Formula & System & Method & Remark & Result \\
\hline
elementary step MoO$_{2}$F* + * → MoOF* + O* on Mo(321) & - & harmonic transition-state theory on r2SCAN+rVV10//rev-vdW-DF2 & the same calculation in rev-vdW-DF2 missed its lab check on barriers & log₁₀ of the forward rate constant k$_{f}$ (s⁻¹) at 200 °C 6.1; log₁₀ of the forward rate constant k$_{f}$ (s⁻¹) at 300 °C 7.4; log₁₀ of the forward rate constant k$_{f}$ (s⁻¹) at 400 °C 8.3; 300 °C reverse rate constant per site at unit coverages, log10(k/s⁻¹) 3.5 \\
Mg and Ti co-doped wurtzite AlN (4.17% and 4.17% of cation sites, respectively) & zero external stress, random alloy modelled by one Al$_{44}$Mg$_{2}$Ti$_{2}$N$_{48}$ SQS & r2SCAN+rVV10 & - & CN_eff(Al) 4.0; average bond length of Al 1.890 Å; CN_eff(Mg) 4.0; average bond length of Mg 2.035 Å; CN_eff(Ti) 4.0; average bond length of Ti 1.919 Å \\